Calculated properties

crystal, space group, system, theory, volume [Å³ per atom]
SrSc2NbO6, R32, at 4.5 GPa, PET-OMat-S (machine-learned potential), 12.7